Calculated properties

Task: estimate the r2SCAN ΔSCF on r2SCAN+rVV10 geometries result for an N atom (in C10H29N4Ta; bonded to H, 2 C and Ta; donating an H bond to O; one of 2 alike) of reacted Ta(NtBu)(NMe2)3 (turned into C10H29N4Ta (with H2 from the slab, on O)) on α-cristobalite SiO2(101) with 4.9 single silanols per nm² (coverage 0.61 per nm²) (remark: not checked against measurements; other products may be lower).
Answer: core-level N 1s binding-energy shift (relative to N bonded to 2 C and Ta in gaseous Ta(NtBu)(NMe2)3) 2.32 eV, initial-state part of the N 1s shift (relative to N bonded to 2 C and Ta in gaseous Ta(NtBu)(NMe2)3) 2.46 eV and final-state (screening) part of the N 1s shift (relative to N bonded to 2 C and Ta in gaseous Ta(NtBu)(NMe2)3) -0.14 eV

Task: estimate the HSE06 ΔSCF on r2SCAN+rVV10 geometries result for an N atom (bonded to N and O) of intact adsorbed N2O on hydroxylated monoclinic HfO2(-111) surface (2.3 terminal OH/nm², 2.3 bridging OH/nm²) (adsorption density 0.76 nm⁻²) (remark: not checked against measurements; less sure, as electrons probably drifted into a level that the hole pulls down).
Answer: core-level N 1s binding-energy shift (relative to N bonded to N and O in gaseous N2O) -1.44 eV